Simulation summary

* diamond cubic silicon (space group Fd-3m), Mn_Si center, charge +1, 2 unpaired electrons: PBEsol (remark: from a small supercell, whose images affect the defect strongly) d_Mn–Si (4 nearest Si) 2.36 Å